Computed values

Q: What does r2SCAN+rVV10 give for a freestanding HfO2 membrane with (101) faces and 8 cation layers, derived from the polar oIII polymorph (Pca2_1) (polar direction [001], 1×2 periodicity, adsorbed F⁻ (positive face) and F substituting for lattice O (negative face), each at 1 per 73 Å² cell) (remark: not checked against measurements; includes the effect of the field from its faces' net charge)?
A: The excess normal force per unit width per face along the 5.01 Å cell edge (positive in tension) is -1.37 N/m, the surface excess stress per side of the slab, at right angles to the 5.01 Å cell axis (negative if compressive) is 3.63 N/m and the magnitude of the excess stress σxy per face (x along the 5.01 Å cell edge) is 0.34 N/m.